Simulation summary

Q: What does r2SCAN+rVV10 give for C16H28CuN2O10S4 (space group No. 2)?
A: The m_e* is 1.90 mₑ.

Q: What does r2SCAN+rVV10 give for HgSrBaSb2 (space group No. 36)?
A: The m_e* is 0.17 mₑ.

Q: What does r2SCAN+rVV10 give for TmKGeCl6 (space group No. 149)?
A: The m_e* is 1.40 mₑ.

Task: estimate the r2SCAN+rVV10 result for CHLiO2 (space group C2/c).
Answer: m_e* 5.20 mₑ